According to DFT-PBEsol, In4P2BiSb (Pmm2, #25) (remark: without LO-TO splitting) has a highest-frequency Γ mode without LO–TO splitting of 286 cm⁻¹.
At the PET-OMat-S (machine-learned potential) level, FeCo6Sb (iron cobalt antimonide) (P4/mmm, #123) (remark: without LO-TO splitting) shows a highest-frequency Γ mode without LO–TO splitting of 272 cm⁻¹.
At the MACE-MPA-0 (machine-learned potential) level, the W-Pd-Au compound WPd9Au2 (I4/mmm, #139) (remark: without LO-TO splitting) shows a highest-frequency Γ mode without LO–TO splitting of 223 cm⁻¹.
At the MACE-MPA-0 (machine-learned potential) level, Rb5CuAs2 (rubidium copper arsenide) (R-3m, #166) (remark: without LO-TO splitting) shows a highest-frequency Γ mode without LO–TO splitting of 251 cm⁻¹.
According to DFT-PBEsol, Ru3In2B2 (ruthenium indium boride) (Cmmm, #65) (remark: without LO-TO splitting) has a highest-frequency Γ mode without LO–TO splitting of 802 cm⁻¹.
At the MACE-MPA-0 (machine-learned potential) level, the Y-Co-Sn compound Y3Co3Sn (Cmcm, #63) (remark: without LO-TO splitting) shows a highest-frequency Γ mode without LO–TO splitting of 231 cm⁻¹.
According to DFT-PBEsol, the Au-Zn-Al compound Au5Zn4Al (P4/mmm, #123) (remark: without LO-TO splitting) has a highest-frequency Γ mode without LO–TO splitting of 245 cm⁻¹.
According to SevenNet-l3i5 (machine-learned potential), the Mn-Pt-Pd-Ni compound Mn3PtPdNi7 (Pmmm, #47) (remark: without LO-TO splitting) has a highest-frequency Γ mode without LO–TO splitting of 273 cm⁻¹.
At the HSE06+D3 level, CCl3F3Si (C2/m) (at 1.5 GPa) (remark: without LO-TO splitting) shows a highest-frequency Γ mode without LO–TO splitting of 1228 cm⁻¹.
According to PET-MAD-S 1.6 (machine-learned potential), Cd3MgSeTe3 (Amm2, #38) (remark: without LO-TO splitting) has a highest-frequency Γ mode without LO–TO splitting of 265 cm⁻¹.
At the PET-OMAD-S (machine-learned potential) level, CdGaSbTe (R3m) (remark: without LO-TO splitting) shows a highest-frequency Γ mode without LO–TO splitting of 204 cm⁻¹.
At the PET-MAD-S 1.6 (machine-learned potential) level, the Sr-Ag-Pb compound SrAg2Pb2 (P4/nmm, #129) (remark: without LO-TO splitting) shows a highest-frequency Γ mode without LO–TO splitting of 144 cm⁻¹.
At the DFT-PBEsol level, Zn4BeS3Se2 (R3m, #160) (remark: without LO-TO splitting) shows a highest-frequency Γ mode without LO–TO splitting of 591 cm⁻¹.
At the PET-MAD-S 1.6 (machine-learned potential) level, SnGe5S2Se4 (C2/m, #12) (remark: without LO-TO splitting) shows a highest-frequency Γ mode without LO–TO splitting of 256 cm⁻¹.
According to DFT-PBEsol, Mg2BeSSe2 (Imm2, #44) (remark: without LO-TO splitting) has a highest-frequency Γ mode without LO–TO splitting of 509 cm⁻¹.
According to PET-OMat-S (machine-learned potential), the Ba-Eu-Y compound BaEu4Y4 (I4/mmm, #139) (remark: without LO-TO splitting) has a highest-frequency Γ mode without LO–TO splitting of 107 cm⁻¹.